Within DFT-r2SCAN, a (01-15) slab of Hf2W3Ru intermetallic in No. 166 is found to have an E_vac − E_F of 4.1 eV.
Within DFT-r2SCAN, a (110) slab of europium gallium oxide (Eu3GaO) in No. 74 is found to have an E_vac − E_F of 3.1 eV.